{"formula": "BaSr2Mg", "sg": "Fm-3m", "xc": "LDA+SOC", "V/N [Å³/atom]": 39.7}
{"formula": "3R-YCuO2", "case": "+1% uniaxial strain along [11-20]", "xc": "r²SCAN", "static relative permittivity": 10.5}
{"formula": "TiFeCoGa", "sg": "F-43m", "xc": "HSE", "calculated min. direct gap [eV]": 1.042}
{"formula": "CaNi3B", "sg": "P4mm", "xc": "SevenNet-l3i5 (machine-learned potential)", "formation energy per atom [eV atom⁻¹]": -0.27}